Simulation summary

Compound, Symmetry, System, Theory, Result, lab value
SiC, P21, -, DFT-PBEsol, average C-site bond length (4 nearest neighbors) 1.853 Å, -
orthorhombic ordered W0.5Mo0.5, "Cmmm, orthorhombic", -1.2% isotropic strain within the (001) plane, DFT-PBE, atomic volume 16 Å³/atom, -
tetragonal Ag1 Bi1 Cr1 Mo1 O8, "I-4, tetragonal", -1% isotropic strain within the (110) plane, DFT (LDA), computed bandgap energy 1.4 eV, -
rhombohedral As3 Ga1 In3 N1, "R3m, rhombohedral", -, BLYP, atomic volume 27 Å³/atom, -
orthorhombic iron carbide (Fe3C), "Pnma, orthorhombic", -2.4% isotropic strain within the (001) plane, DFT-PBEsol, magnetic moment 1.2 μB/atom, "unstrained Fe3C (cementite, Pnma): saturation moment per atom 1.2 μB (291 K, average per Fe atom at 18 C)"
BN, Fmm2, -, HSE06@PBE, computed bandgap energy 4.6 eV, BN (phase not stated): band gap 6.0 eV
ordered Hf0.5Zr0.5O2, -, two-dimensional (2D) nanosheet, DFT-PBEsol, mean NN distance 2.091 Å; thickness t measured between outermost atomic centres 1.923 Å; cell parameter a 3.230 Å; b 5.595 Å; average O-site bond length (3 nearest neighbors) 2.098 Å, -
monoclinic Li1 P1 Se2, "Cc, monoclinic", -, r2SCAN+D3(BJ), Debye characteristic temperature from elastic data 255.9 K, -
orthorhombic ordered Sn0.125Si0.875, "Pmm2, orthorhombic", cell parameters taken from GeSi7, DFT-r2SCAN, frequency of the lowest Γ-point optical mode (negative values denote imaginary frequencies) 76.82 cm^-1, -
rhombohedral ordered Ge0.2Si0.8C, "R3m, rhombohedral", -, mBJ, harmonic average of the effective mass of holes over crystal directions 0.587 m_e, -
trigonal gallium antimonate (GaSbO4), "P3121, trigonal", -, MACE-MPA-0 (machine-learned potential), compression modulus 25 GPa, -
cubic barium titanate, -, -, optB88-vdW, Poisson's ratio (Voigt–Reuss–Hill average) 0.231; polycrystalline P-wave velocity 7.303 km/s; v_t (polycrystal) 4.322 km/s; Debye characteristic temperature from elastic data 606.3 K, "BaTiO3 (P4mm): Poisson's ratio 0.31 (ceramic, density 5.5 g/cm3), longitudinal speed of sound 5.65 km/s (293 K, sample density 5.5 g/cm3), transverse speed of sound 3160 m/s (298 K, poled ceramic, constant D)"